compound  space group  case  functional  result
InAl2P2Sb  #156  -  PET-OMAD-S (machine-learned potential)  shear modulus (VRH average) 27.01 GPa; E_VRH 71.06 GPa; C11 98.16 GPa; C12 48.04 GPa; C13 39.10 GPa; C33 131.7 GPa
rock-salt calcium monosulfide  #225  pressure: 4 GPa  PET-OMAD-S (machine-learned potential)  shear modulus (VRH average) 46.25 GPa; E_VRH 115.6 GPa; C11 176.0 GPa; C12 27.51 GPa; C44 33.35 GPa; isotropic Poisson ratio (VRH) 0.250
magnesium metagermanate ilmenite  -  -  DFT (PBEsol)  shear modulus (VRH average) 99.77 GPa; E_VRH 252.2 GPa; C11 357.0 GPa; C12 138.1 GPa; C13 84.37 GPa; C33 291.8 GPa
YSc3Sb4  Pm-3m  -  DFT (PBEsol)  shear modulus (VRH average) 37.38 GPa; E_VRH 94.98 GPa; Γ-point frequency of the computational cell's topmost phonon branch 212.4 1/cm; alloy formation enthalpy from the Fm-3m parent compounds YSb and ScSb 27.80 meV atom⁻¹; isotropic Poisson ratio (VRH) 0.270; polycrystalline P-wave velocity 4.544 km/s